* Cs4Pu3O11 (C2/m): r2SCAN density 6.74 g/cm3, energy above the lowest-energy combination of other phases 2 meV per atom, cohesive energy 4.96 eV per atom
* cubic Laves phase SrRh2: PBE volume per atom 19 Å3/atom
* PdAsS (P2_13, #198): PBE formation energy from the elements -0.4 eV per atom
* TbCuO2 (R-3m, #166), temperature: 1200: PET-OMat corrected by r²SCAN, by classical dynamics at 300 K αL(300 K) from MD with a DFT-corrected MLIP 4.1 ×10⁻⁶ K⁻¹
* BiGaTeO6 (P312, #149): r2SCAN magnetic moment per atom 0.0 μB/atom
* Mn3RhPd2As3 (Amm2, #38): r2SCAN shear elastic modulus 31.8 GPa, Young's modulus (Y) 87.6 GPa
* Li2MgTiO4 (Aem2, #39): r2SCAN density 3.54 g/cm3, cohesive energy 5.49 eV per atom
* mercury(II) selenide (Pnma, #62): PBE density 7.29 g/cm3, energy above the lowest-energy combination of other phases 54 meV per atom, cohesive energy 1.56 eV per atom [expt.: HgSe (F-43m): density = 8.25 g/cm³ (300 K), cohesive energy = 344 kJ/mol (heats of formation)]
* RhNbO4 (Cmm2, #35): r2SCAN density 6.42 g/cm3, cohesive energy 5.91 eV per atom, N(EF) 0.033 per eV per atom
* Ba2ZnS3 (C2/m): r2SCAN magnetic moment per atom 0.0 μB/atom
* SOCl2·H2O (P2_1, #4): r2SCAN formation energy from the elements -0.8 eV per atom
* delafossite silver gallate (R-3m, #166): AFQMC on cohesion (with the RPA's size correction) E_coh (AFQMC) 4.25 eV per atom, ratio of the correlation contribution to the total cohesive energy 47 %